Relaxed structures from a DFT study of interstitial H near the interface of amorphous Al2O3 on bixbyite In2O3(001)

They can include metastable forms and reference structures, such as a clean host or a free molecule. Learned potentials proposed many of the starting structures, and made any amorphous part.

A periodic cell (Al44HIn48O138, charge +1), relaxed in r2SCAN:
231
Lattice="10.1571 0 0 0 10.1571 0 0 0 26.5713" pbc="T T T"
O 1.949 4.491 0.236
O 3.864 9.465 0.349
O 6.156 3.757 0.363
In 2.644 7.776 0.954
H 5.637 3.308 1.062
In 0.08 4.954 1.071
In 0.218 9.824 1.065
In 7.973 2.574 1.159
In 2.662 2.771 1.246
In 7.633 7.75 1.154
In 5.277 0.532 1.259
In 5.243 5.589 1.29
O 9.352 1.218 2.133
O 1.181 6.433 2.131
O 6.314 9.079 2.14
O 4.209 4.044 2.195
O 3.952 6.841 2.395
O 1.715 9.169 2.415
O 3.656 1.347 2.545
O 8.716 4.122 2.453
O 6.777 6.342 2.515
O 9.076 8.659 2.469
O 6.489 1.738 2.608
O 1.345 3.643 2.672
In 2.624 5.242 3.344
In 7.825 0.106 3.357
In 9.978 2.684 3.727
In 0.475 7.761 3.667
In 5.522 7.78 3.716
In 4.901 2.677 3.789
In 2.655 0.155 4.006
In 7.778 5.22 4.059
O 1.348 1.707 4.839
O 6.434 3.678 4.823
O 9.087 6.809 4.794
O 3.993 8.737 4.772
O 8.733 1.277 4.873
O 3.646 4.137 4.894
O 1.711 6.363 4.887
O 6.783 9.195 4.87
O 6.313 6.435 5.234
O 1.239 9.114 5.21
O 4.088 1.336 5.281
O 9.194 4.039 5.254
In 0.148 0.494 6.245
In 2.677 2.705 6.248
In 7.765 2.7 6.25
In 0.142 5.59 6.241
In 2.659 7.784 6.237
In 7.749 7.775 6.233
In 5.213 9.973 6.239
In 5.212 4.904 6.255
O 6.327 1.368 7.186
O 1.256 4.049 7.202
O 4.088 6.445 7.194
O 9.175 9.117 7.18
O 1.71 1.28 7.587
O 9.109 1.729 7.642
O 6.79 4.133 7.557
O 8.722 6.357 7.555
O 6.4 8.752 7.628
O 3.629 9.211 7.552
O 4.019 3.668 7.669
O 1.325 6.82 7.652
In 7.745 0.167 8.418
In 2.672 5.247 8.446
In 0.491 2.704 8.778
In 5.561 2.708 8.793
In 4.854 7.796 8.768
In 9.942 7.787 8.78
In 2.668 0.168 9.123
In 7.761 5.249 9.106
O 6.411 6.829 9.837
O 6.783 1.284 9.946
O 4.005 1.736 9.928
O 9.105 3.666 9.867
O 1.323 8.761 9.892
O 8.716 9.215 9.94
O 1.706 4.127 9.982
O 3.627 6.386 9.964
O 6.36 4.067 10.306
O 9.186 6.437 10.333
O 4.082 9.154 10.322
O 1.242 1.365 10.361
In 5.185 0.535 11.338
In 7.779 2.714 11.288
In 0.132 4.88 11.308
In 5.244 5.61 11.288
In 2.674 7.823 11.309
In 7.719 7.797 11.289
In 0.112 10 11.319
In 2.673 2.681 11.355
O 4.133 4.035 12.165
O 6.276 9.136 12.237
O 1.227 6.432 12.335
O 9.169 1.373 12.38
O 6.414 1.818 12.638
O 8.746 4.122 12.64
O 6.797 6.368 12.607
O 9.088 8.77 12.649
O 4.023 6.877 12.684
O 1.675 9.192 12.666
O 3.62 1.303 12.843
O 1.349 3.651 12.751
In 7.664 0.135 13.44
In 2.727 5.272 13.375
In 0.394 7.738 13.802
In 4.918 2.74 13.863
In 9.985 2.73 13.923
In 5.509 7.749 13.934
In 7.868 5.316 14.152
In 2.564 0.062 14.284
O 3.815 4.253 14.807
O 8.914 6.987 14.878
O 6.971 8.967 14.894
O 4.154 9.036 15.007
O 1.066 1.413 15.076
O 6.716 3.577 15.084
O 8.683 1.131 15.204
O 5.808 1.241 15.204
O 2.126 6.289 15.233
O 9.338 4.171 15.339
O 6.103 6.156 15.256
O 1.108 8.902 15.447
Al 7.255 2.009 15.785
Al 7.997 8.079 15.953
Al 4.784 0.134 16.087
Al 10.137 0.178 16.09
O 3.352 1.169 16.259
Al 6.029 4.747 16.253
Al 3.056 4.938 16.274
O 1.604 3.875 16.422
Al 1.682 7.325 16.645
Al 1.922 2.092 16.713
Al 0.061 4.787 16.716
O 9.138 9.066 16.927
O 4.633 4.098 17.113
O 0.126 6.519 17.2
O 7.46 4.88 17.394
O 7.062 7.606 17.363
O 0.639 1.08 17.524
O 7.31 2.067 17.555
O 2.866 6.136 17.623
O 5.577 9.9 17.588
O 1.478 8.514 18.017
O 9.769 3.946 18.316
Al 9.88 8.125 18.348
Al 8.008 3.482 18.408
Al 7.593 6.322 18.401
O 2.464 2.768 18.465
Al 4.18 3.2 18.545
Al 5.865 8.303 18.576
Al 6.528 0.818 18.701
O 4.16 7.991 18.987
Al 0.776 0.696 19.254
Al 1.103 3.583 19.336
Al 2.614 8.713 19.339
O 5.038 1.827 19.381
Al 3.376 6.22 19.375
O 6.229 6.603 19.424
O 8.912 6.944 19.445
O 4.304 4.562 19.649
O 6.832 9.419 19.594
O 9.76 9.526 19.603
O 6.954 3.917 19.734
O 2.48 0.264 19.761
O 7.75 1.459 20.041
O 0.319 2.18 20.152
O 1.897 4.871 20.245
O 2.125 7.326 20.296
Al 5.946 5.31 20.597
Al 8.257 9.826 20.636
Al 3.941 1.014 20.75
Al 6.485 2.564 20.901
O 4.292 6.247 21.218
Al 8.566 6.774 21.236
Al 3.683 4.246 21.407
Al 9.237 2.251 21.506
O 3.107 2.472 21.503
Al 1.666 6.165 21.613
O 5.542 1.216 21.719
O 5.447 3.942 21.8
O 7.305 5.679 21.764
O 7.901 8.367 21.774
O 3.761 9.491 21.78
O 9.171 0.528 22.002
O 10.059 6.12 21.983
O 7.747 2.926 22.115
Al 3.99 7.713 22.175
O 0.132 3.376 22.459
O 2.47 4.666 22.685
Al 1.809 2.845 22.774
O 1.497 0.969 22.939
O 2.415 7.332 22.862
Al 6.955 4.231 23.069
Al 2.949 0.009 23.19
Al 6.936 8.312 23.293
Al 0.006 0.08 23.375
Al 9.986 4.942 23.36
Al 5.741 1.182 23.452
O 5.234 7.694 23.477
O 0.14 8.582 23.943
O 6.888 10.017 23.968
O 4.114 0.951 24.119
O 8.464 4.691 24.147
O 6.184 2.708 24.186
O 6.156 5.335 24.233
O 7.969 7.442 24.4
O 0.854 5.884 24.55
Al 1.782 7.7 24.527
O 1.619 3.143 24.567
O 2.528 9.344 24.642
O 9.476 1.047 24.762
Al 4.827 6.339 24.857
Al 2.285 4.845 25.106
O 4.059 4.569 25.183
Al 7.563 5.891 25.159
Al 7.918 0.34 25.36
Al 9.478 7.808 25.377
Al 0.45 2.239 25.545
Al 5.115 3.205 25.462
O 3.158 6.819 25.476
Al 3.215 0.458 25.745
O 6.041 6.681 26.28
O 0.887 8.086 26.318
O 8.62 9.149 26.307
O 4.162 1.986 26.424
O 6.958 1.141 26.54
O 1.566 1.161 26.517
O 9.567 3.221 26.533
O 8.797 6.35 26.506

A periodic cell (Al44HIn48O138, charge +1), relaxed in r2SCAN:
231
Lattice="10.1571 0 0 0 10.1571 0 0 0 26.5713" pbc="T T T"
O 6.472 3.909 0.246
O 1.992 4.531 0.234
O 3.855 9.39 0.352
In 2.622 7.694 0.932
In 0.083 4.956 0.985
In 5.308 5.49 1.103
In 7.613 7.728 1.138
In 0.206 9.793 1.079
In 7.909 2.636 1.152
In 2.634 2.722 1.174
In 5.265 0.491 1.265
H 5.095 3.253 1.556
O 9.325 1.214 2.117
O 4.478 3.793 2.085
O 1.125 6.409 2.146
O 6.288 9.035 2.141
O 3.937 6.622 2.303
O 1.709 9.106 2.414
O 8.786 4.122 2.47
O 6.75 6.298 2.477
O 9.053 8.642 2.47
O 3.64 1.311 2.554
O 6.48 1.678 2.643
O 1.434 3.593 2.673
In 7.817 0.09 3.351
In 2.545 5.252 3.358
In 9.983 2.668 3.689
In 5.506 7.706 3.67
In 0.441 7.751 3.673
In 4.928 2.553 3.871
In 2.635 0.116 3.989
In 7.778 5.198 4.027
O 3.981 8.674 4.731
O 1.337 1.689 4.829
O 6.437 3.649 4.832
O 3.658 4.11 4.801
O 9.07 6.791 4.798
O 8.734 1.259 4.872
O 1.684 6.352 4.909
O 6.765 9.16 4.856
O 9.199 4.022 5.249
O 6.312 6.406 5.214
O 1.23 9.099 5.213
O 4.049 1.277 5.319
In 0.138 0.487 6.239
In 2.652 2.698 6.226
In 7.778 2.689 6.248
In 5.212 4.888 6.231
In 2.65 7.771 6.237
In 7.739 7.761 6.22
In 5.219 9.926 6.228
In 0.117 5.576 6.251
O 6.324 1.349 7.168
O 1.257 4.043 7.2
O 4.088 6.427 7.185
O 9.166 9.109 7.176
O 3.627 9.192 7.544
O 1.703 1.275 7.583
O 4.014 3.655 7.625
O 6.789 4.125 7.558
O 8.712 6.356 7.56
O 6.399 8.731 7.63
O 9.109 1.724 7.651
O 1.319 6.809 7.658
In 7.74 0.161 8.412
In 2.676 5.242 8.44
In 0.491 2.701 8.779
In 5.564 2.706 8.773
In 4.852 7.786 8.767
In 9.941 7.79 8.778
In 2.673 0.173 9.113
In 7.755 5.252 9.108
O 6.413 6.836 9.847
O 6.787 1.294 9.934
O 4.007 1.751 9.921
O 9.113 3.679 9.871
O 1.325 8.768 9.888
O 8.718 9.222 9.941
O 1.709 4.133 9.982
O 3.628 6.387 9.964
O 6.355 4.073 10.305
O 9.187 6.444 10.336
O 4.086 9.165 10.314
O 1.251 1.374 10.361
In 5.19 0.55 11.327
In 7.788 2.73 11.282
In 0.141 4.897 11.313
In 5.253 5.625 11.298
In 2.679 7.836 11.306
In 7.725 7.807 11.296
In 0.117 10.011 11.314
In 2.676 2.697 11.355
O 4.131 4.059 12.175
O 6.281 9.155 12.232
O 1.237 6.451 12.342
O 9.183 1.395 12.377
O 6.42 1.839 12.62
O 6.807 6.383 12.621
O 8.759 4.14 12.655
O 4.031 6.901 12.688
O 9.097 8.784 12.652
O 1.686 9.216 12.661
O 3.625 1.336 12.846
O 1.365 3.674 12.765
In 7.674 0.163 13.426
In 2.735 5.297 13.397
In 4.936 2.786 13.842
In 0.413 7.764 13.81
In 9.992 2.761 13.936
In 5.509 7.778 13.94
In 7.894 5.344 14.172
In 2.553 0.107 14.28
O 3.892 4.336 14.829
O 8.942 7.011 14.902
O 6.98 8.998 14.875
O 4.157 9.101 15.009
O 1.08 1.467 15.105
O 6.741 3.615 15.069
O 8.693 1.162 15.196
O 5.815 1.302 15.175
O 2.132 6.331 15.242
O 6.126 6.196 15.274
O 9.379 4.202 15.376
O 1.117 8.955 15.437
Al 7.271 2.047 15.78
Al 8.003 8.116 15.935
Al 4.777 0.224 16.063
Al 10.148 0.221 16.102
Al 6.019 4.761 16.24
O 3.355 1.239 16.308
Al 3.11 5.001 16.297
O 1.658 3.943 16.457
Al 1.735 7.381 16.656
Al 1.919 2.153 16.763
Al 0.1 4.824 16.761
O 9.136 9.099 16.916
O 4.651 4.117 17.159
O 0.199 6.554 17.249
O 7.053 7.659 17.342
O 7.478 4.906 17.371
O 0.618 1.137 17.549
O 7.346 2.123 17.546
O 5.652 10.012 17.515
O 3.056 6.275 17.591
O 1.458 8.599 17.983
Al 9.86 8.147 18.326
Al 8.036 3.53 18.415
O 9.807 4.006 18.383
Al 7.473 6.338 18.378
O 2.43 2.833 18.535
Al 5.883 8.46 18.461
Al 4.156 3.242 18.596
Al 6.546 0.893 18.697
O 4.206 8.242 18.947
O 5.956 6.513 19.228
Al 0.744 0.733 19.282
Al 3.823 6.433 19.288
Al 2.596 8.78 19.289
O 5.019 1.845 19.383
O 8.785 6.982 19.416
Al 1.106 3.61 19.48
O 6.844 9.448 19.556
O 9.75 9.532 19.619
O 6.926 3.942 19.706
O 4.215 4.594 19.714
O 2.441 0.301 19.781
O 7.719 1.475 20.024
O 2.21 7.275 20.107
O 0.286 2.197 20.214
Al 5.914 5.295 20.595
Al 8.235 9.886 20.64
O 1.832 4.733 20.653
Al 3.946 1.027 20.766
Al 6.513 2.582 20.907
O 4.394 6.358 21.195
Al 8.512 6.841 21.221
Al 1.562 6.338 21.43
O 3.108 2.44 21.543
Al 3.638 4.237 21.502
Al 9.332 2.302 21.642
O 5.566 1.226 21.73
O 7.267 5.737 21.689
O 5.459 3.942 21.785
O 7.865 8.426 21.773
O 3.747 9.501 21.77
O 10.012 6.191 21.944
O 9.164 0.56 22.029
O 7.802 2.997 22.086
Al 4.008 7.741 22.196
O 0.24 3.402 22.598
O 2.373 7.302 22.743
Al 1.926 2.817 22.94
O 1.487 0.95 22.973
Al 6.923 4.243 23.063
O 2.847 4.462 23.107
Al 2.942 0 23.188
Al 6.931 8.339 23.315
Al 0 0.058 23.391
Al 9.971 4.997 23.354
Al 5.724 1.196 23.473
O 5.22 7.767 23.507
O 0.139 8.552 23.926
O 6.888 10.037 23.986
O 4.106 0.917 24.132
O 8.436 4.721 24.109
O 6.176 2.733 24.171
O 6.119 5.397 24.151
O 7.973 7.428 24.38
O 0.895 5.842 24.505
Al 1.767 7.635 24.466
O 2.541 9.277 24.61
O 1.719 3.012 24.722
O 9.476 1.014 24.783
Al 4.863 6.4 24.863
Al 2.443 4.787 25.044
Al 7.523 5.869 25.168
O 3.157 6.769 25.348
Al 7.909 0.333 25.386
Al 9.468 7.791 25.372
Al 0.456 2.172 25.586
Al 5.32 3.208 25.624
O 4.24 4.616 25.591
Al 3.231 0.392 25.74
O 6.088 6.792 26.228
O 0.889 8.039 26.301
O 8.622 9.134 26.312
O 6.93 1.135 26.545
O 4.223 1.942 26.456
O 8.803 6.338 26.485
O 1.576 1.075 26.554
O 9.599 3.175 26.56

A periodic cell (Al44HIn48O138, charge -1), relaxed in r2SCAN:
231
Lattice="10.1571 0 0 0 10.1571 0 0 0 26.5713" pbc="T T T"
O 1.918 4.49 0.22
O 3.894 9.491 0.326
In 2.73 7.761 0.952
In 7.87 2.747 1.133
In 0.091 4.983 1.071
In 7.605 7.84 1.095
In 0.245 9.844 1.066
In 5.297 0.613 1.233
In 2.672 2.781 1.218
In 5.536 5.371 1.441
O 9.338 1.267 2.083
O 4.07 4.052 2.149
O 1.24 6.459 2.116
O 6.32 9.171 2.116
O 4.072 6.8 2.356
O 9.114 8.705 2.449
O 1.76 9.175 2.403
O 3.685 1.359 2.531
O 8.824 4.157 2.471
O 6.533 1.744 2.62
O 6.935 6.566 2.57
O 1.372 3.64 2.683
H 6.376 4.236 2.714
In 7.847 0.142 3.312
In 2.668 5.259 3.292
In 0.481 7.761 3.634
In 9.992 2.683 3.682
In 4.961 2.772 3.698
In 5.548 7.809 3.659
In 2.697 0.173 3.978
In 7.719 5.167 4.01
O 1.367 1.703 4.834
O 9.109 6.789 4.788
O 4.022 8.741 4.768
O 8.768 1.262 4.878
O 3.678 4.166 4.896
O 1.735 6.359 4.87
O 6.814 9.207 4.86
O 6.428 3.6 4.985
O 6.312 6.418 5.237
O 1.267 9.11 5.197
O 4.13 1.36 5.25
O 9.19 4.024 5.256
In 0.173 0.484 6.214
In 2.715 2.711 6.197
In 0.151 5.579 6.19
In 2.683 7.774 6.197
In 7.763 7.756 6.183
In 5.24 9.984 6.196
In 7.804 2.676 6.271
In 5.236 4.888 6.266
O 6.345 1.341 7.226
O 1.273 4.046 7.193
O 4.101 6.436 7.205
O 9.192 9.108 7.174
O 3.65 9.204 7.544
O 1.737 1.285 7.58
O 6.812 4.112 7.622
O 8.738 6.352 7.559
O 1.344 6.814 7.638
O 6.419 8.73 7.615
O 9.133 1.702 7.665
O 4.026 3.657 7.69
In 7.755 0.14 8.405
In 2.681 5.242 8.422
In 4.87 7.79 8.741
In 9.955 7.774 8.746
In 0.517 2.7 8.752
In 5.581 2.699 8.791
In 2.686 0.16 9.097
In 7.781 5.245 9.107
O 6.416 6.823 9.847
O 4.023 1.727 9.941
O 9.13 3.651 9.878
O 1.331 8.752 9.888
O 8.727 9.2 9.942
O 6.803 1.264 9.965
O 1.723 4.123 9.986
O 3.635 6.376 9.967
O 6.377 4.057 10.341
O 9.2 6.43 10.341
O 4.093 9.146 10.321
O 1.258 1.355 10.36
In 5.2 0.525 11.33
In 2.681 2.674 11.345
In 7.792 2.699 11.284
In 0.143 4.867 11.3
In 5.248 5.604 11.28
In 2.683 7.814 11.294
In 7.73 7.786 11.281
In 0.123 9.987 11.301
O 4.137 4.029 12.175
O 6.284 9.125 12.242
O 1.233 6.421 12.338
O 9.185 1.36 12.384
O 8.755 4.112 12.646
O 6.8 6.365 12.614
O 9.097 8.761 12.649
O 6.427 1.806 12.653
O 4.026 6.871 12.688
O 1.682 9.178 12.667
O 1.358 3.639 12.756
O 3.621 1.296 12.852
In 7.677 0.122 13.435
In 2.732 5.266 13.377
In 0.401 7.727 13.803
In 4.919 2.733 13.859
In 9.988 2.724 13.921
In 5.514 7.744 13.932
In 7.864 5.305 14.151
In 2.56 0.056 14.285
O 3.81 4.244 14.815
O 8.912 6.979 14.877
O 6.977 8.959 14.895
O 4.153 9.028 15.008
O 1.057 1.404 15.084
O 6.708 3.566 15.09
O 8.674 1.12 15.208
O 5.788 1.234 15.214
O 2.117 6.286 15.237
O 9.33 4.16 15.338
O 6.095 6.142 15.258
O 1.1 8.897 15.451
Al 7.242 1.993 15.787
Al 7.997 8.069 15.957
Al 4.77 0.123 16.098
Al 10.131 0.169 16.097
O 3.333 1.15 16.271
Al 6.021 4.736 16.262
Al 3.045 4.926 16.28
O 1.59 3.865 16.412
Al 1.909 2.084 16.728
Al 0.045 4.772 16.721
Al 1.667 7.308 16.663
O 9.133 9.058 16.932
O 4.623 4.087 17.122
O 0.108 6.503 17.201
O 7.46 4.869 17.391
O 7.061 7.594 17.362
O 0.623 1.073 17.534
O 7.295 2.049 17.553
O 2.844 6.122 17.627
O 5.572 9.879 17.588
O 1.461 8.501 18.029
O 9.753 3.927 18.311
Al 7.991 3.46 18.411
Al 7.59 6.311 18.406
Al 9.864 8.128 18.371
O 2.443 2.772 18.462
Al 4.164 3.192 18.561
Al 5.846 8.28 18.584
Al 6.507 0.8 18.718
O 4.133 7.983 18.977
Al 0.753 0.697 19.274
Al 1.086 3.586 19.347
O 5.005 1.8 19.368
Al 3.321 6.201 19.398
O 6.204 6.584 19.396
Al 2.599 8.712 19.362
O 8.898 6.947 19.454
O 6.813 9.393 19.605
O 9.736 9.528 19.614
O 6.918 3.901 19.711
O 4.273 4.558 19.657
O 2.455 0.267 19.759
O 7.713 1.438 20.03
O 0.299 2.187 20.162
O 1.859 4.9 20.214
O 2.092 7.327 20.306
Al 5.938 5.313 20.596
Al 8.229 9.823 20.669
Al 3.937 1.006 20.771
Al 6.492 2.563 20.915
O 4.287 6.258 21.217
Al 8.564 6.781 21.263
Al 3.705 4.24 21.428
O 3.106 2.479 21.494
Al 9.264 2.263 21.559
Al 1.658 6.167 21.647
O 5.543 1.216 21.723
O 7.308 5.67 21.724
O 5.452 3.94 21.781
O 7.896 8.365 21.811
O 3.741 9.487 21.759
O 9.168 0.534 22.012
O 10.048 6.114 22
O 7.763 2.952 22.093
Al 4.002 7.711 22.214
O 0.147 3.393 22.48
O 2.479 4.677 22.655
Al 1.823 2.85 22.791
O 1.494 0.963 22.903
O 2.404 7.354 22.869
Al 6.941 4.241 23.089
Al 2.933 10.145 23.189
Al 0.011 0.072 23.394
Al 9.948 4.95 23.402
Al 6.949 8.281 23.373
Al 5.739 1.181 23.473
O 5.224 7.753 23.502
O 0.106 8.567 23.942
O 6.915 10.027 23.982
O 4.112 0.919 24.098
O 6.164 2.734 24.134
O 8.429 4.66 24.166
O 6.121 5.404 24.16
O 0.86 5.871 24.541
O 7.939 7.35 24.464
O 1.655 3.141 24.563
Al 1.761 7.713 24.558
O 2.488 9.368 24.651
O 9.508 1.072 24.757
Al 4.833 6.334 24.944
Al 2.317 4.859 25.129
O 4.085 4.576 25.223
Al 7.465 5.73 25.328
Al 7.943 0.389 25.37
Al 9.449 7.76 25.391
Al 5.279 3.308 25.543
O 3.14 6.823 25.464
Al 0.47 2.271 25.567
Al 3.247 0.489 25.735
O 6.012 6.698 26.343
O 0.89 8.074 26.314
O 8.633 9.174 26.282
O 4.242 2.033 26.404
O 1.605 1.183 26.508
O 6.966 1.216 26.508
O 9.581 3.236 26.537
O 6.565 4.094 26.562
O 8.806 6.346 26.55

A periodic cell (Al44HIn48O138, charge -1), relaxed in r2SCAN:
231
Lattice="10.1571 0 0 0 10.1571 0 0 0 26.5713" pbc="T T T"
O 9.572 3.204 -0.002
O 6.438 4.019 0.195
O 1.913 4.49 0.161
O 3.867 9.44 0.379
H 3.67 6.335 0.49
In 0.231 9.795 1.04
In 7.85 2.699 1.123
In 0.096 4.952 1.06
In 2.704 7.731 1.109
In 7.596 7.726 1.126
In 2.725 2.824 1.197
In 5.284 0.545 1.27
In 5.215 5.531 1.251
O 9.326 1.216 2.091
O 1.17 6.402 2.201
O 6.315 9.076 2.155
O 4.179 4.036 2.25
O 1.712 9.162 2.448
O 8.751 4.121 2.491
O 6.771 6.33 2.511
O 9.076 8.637 2.461
O 3.653 1.337 2.555
O 6.503 1.724 2.642
O 1.382 3.625 2.663
O 3.983 6.806 2.79
In 7.839 0.106 3.309
In 2.646 5.232 3.393
In 9.982 2.666 3.66
In 0.464 7.754 3.674
In 4.911 2.687 3.754
In 5.545 7.769 3.76
In 2.67 0.165 4.011
In 7.785 5.226 4.038
O 1.347 1.712 4.849
O 6.437 3.684 4.834
O 9.089 6.812 4.821
O 8.744 1.267 4.869
O 1.693 6.353 4.948
O 4.018 8.8 4.853
O 6.815 9.206 4.888
O 3.652 4.131 4.957
O 1.241 9.114 5.227
O 4.107 1.37 5.304
O 9.207 4.03 5.263
O 6.356 6.431 5.294
In 0.148 0.502 6.223
In 2.685 2.706 6.247
In 7.778 2.699 6.219
In 5.222 4.901 6.25
In 0.142 5.582 6.24
In 2.67 7.787 6.228
In 7.764 7.785 6.235
In 5.226 9.99 6.235
O 6.344 1.372 7.203
O 1.261 4.049 7.231
O 4.101 6.445 7.213
O 9.191 9.125 7.204
O 1.712 1.281 7.601
O 6.802 4.121 7.573
O 8.737 6.364 7.583
O 3.637 9.209 7.589
O 9.112 1.733 7.651
O 4.022 3.671 7.71
O 1.342 6.823 7.686
O 6.413 8.762 7.653
In 7.758 0.172 8.414
In 2.68 5.249 8.444
In 0.497 2.703 8.77
In 5.573 2.707 8.786
In 4.861 7.799 8.761
In 9.952 7.786 8.779
In 2.673 0.167 9.124
In 7.766 5.246 9.101
O 6.412 6.826 9.848
O 4.015 1.732 9.943
O 9.114 3.662 9.88
O 1.323 8.764 9.911
O 6.791 1.281 9.96
O 1.713 4.13 10.001
O 3.632 6.384 9.981
O 8.719 9.217 9.957
O 6.369 4.065 10.322
O 4.086 9.151 10.346
O 1.244 1.366 10.374
O 9.186 6.436 10.352
In 5.192 0.532 11.336
In 7.782 2.709 11.288
In 0.134 4.876 11.306
In 5.245 5.609 11.285
In 2.679 7.821 11.309
In 7.722 7.794 11.288
In 0.116 9.995 11.32
In 2.676 2.681 11.351
O 4.138 4.032 12.172
O 6.279 9.132 12.245
O 1.228 6.427 12.337
O 9.173 1.369 12.389
O 6.42 1.814 12.648
O 8.748 4.117 12.649
O 6.796 6.367 12.616
O 4.024 6.873 12.695
O 9.089 8.765 12.66
O 1.677 9.185 12.672
O 1.352 3.646 12.762
O 3.618 1.302 12.854
In 7.668 0.128 13.44
In 2.727 5.268 13.374
In 0.395 7.726 13.805
In 4.917 2.735 13.861
In 9.984 2.729 13.927
In 5.509 7.742 13.939
In 7.862 5.307 14.158
In 2.558 0.061 14.288
O 3.814 4.249 14.807
O 8.909 6.978 14.884
O 6.97 8.958 14.895
O 4.149 9.029 15.012
O 1.056 1.411 15.082
O 6.713 3.564 15.086
O 8.674 1.119 15.207
O 5.793 1.233 15.205
O 2.115 6.288 15.222
O 9.335 4.166 15.345
O 6.09 6.135 15.257
O 1.097 8.904 15.434
Al 7.244 1.993 15.789
Al 7.993 8.072 15.957
Al 4.772 0.129 16.094
Al 10.132 0.168 16.095
O 3.335 1.155 16.261
Al 6.023 4.729 16.262
Al 3.055 4.926 16.273
O 1.6 3.871 16.414
Al 1.689 7.317 16.646
Al 1.91 2.087 16.728
Al 0.056 4.775 16.728
O 9.133 9.053 16.926
O 4.627 4.068 17.113
O 0.14 6.506 17.203
O 7.46 4.867 17.389
O 7.047 7.594 17.353
O 0.618 1.079 17.526
O 7.3 2.055 17.552
O 2.894 6.143 17.597
O 5.58 9.896 17.582
O 1.469 8.538 17.977
O 9.761 3.932 18.317
Al 7.997 3.463 18.417
Al 7.567 6.31 18.4
Al 9.882 8.11 18.355
O 2.446 2.765 18.46
Al 4.165 3.191 18.563
Al 5.854 8.299 18.574
Al 6.515 0.809 18.718
O 4.143 8.018 18.969
Al 0.752 0.685 19.262
Al 2.586 8.714 19.327
O 5.011 1.806 19.381
Al 1.087 3.561 19.361
Al 3.408 6.248 19.359
O 6.176 6.58 19.386
O 8.884 6.94 19.427
O 4.276 4.57 19.64
O 6.824 9.399 19.593
O 9.746 9.511 19.601
O 6.913 3.899 19.708
O 2.451 0.261 19.751
O 7.719 1.442 20.029
O 0.286 2.164 20.149
O 2.052 7.266 20.158
O 1.875 4.818 20.285
Al 5.926 5.304 20.601
Al 8.244 9.818 20.658
Al 3.932 1.005 20.784
Al 6.468 2.56 20.91
O 4.256 6.277 21.191
Al 8.551 6.771 21.236
Al 3.649 4.253 21.409
Al 9.248 2.255 21.542
O 3.088 2.477 21.496
Al 1.627 6.183 21.566
O 5.54 1.221 21.74
O 7.299 5.665 21.711
O 5.421 3.938 21.776
O 7.912 8.363 21.779
O 3.75 9.511 21.753
O 10.03 6.094 21.948
O 9.172 0.529 22.007
O 7.744 2.933 22.088
Al 3.984 7.725 22.205
O 0.137 3.387 22.453
O 2.482 4.69 22.714
O 2.297 7.464 22.681
Al 1.809 2.849 22.798
O 1.496 0.962 22.931
Al 6.935 4.192 23.097
Al 2.941 10.149 23.196
Al 6.976 8.279 23.338
Al 0.005 0.084 23.401
Al 9.933 4.951 23.371
O 5.263 7.742 23.43
Al 5.746 1.167 23.491
O 0.125 8.592 23.958
O 6.929 10.006 23.983
O 4.119 0.909 24.124
O 6.142 5.372 24.134
O 6.187 2.706 24.185
O 8.427 4.63 24.158
O 8.009 7.343 24.394
Al 1.758 7.688 24.433
O 0.756 5.928 24.524
O 1.624 3.152 24.555
O 2.542 9.309 24.637
O 9.496 1.059 24.778
Al 4.845 6.287 24.849
Al 2.362 4.898 25.035
O 3.124 6.643 24.953
Al 7.501 5.797 25.244
O 4.134 4.504 25.315
Al 7.952 0.322 25.391
Al 9.518 7.696 25.383
Al 0.475 2.263 25.578
Al 5.294 3.229 25.621
Al 3.237 0.427 25.761
O 6.089 6.732 26.225
O 0.952 8.03 26.331
O 8.653 9.102 26.293
O 6.961 1.134 26.537
O 1.604 1.157 26.505
O 4.239 1.955 26.451
O 8.812 6.313 26.539
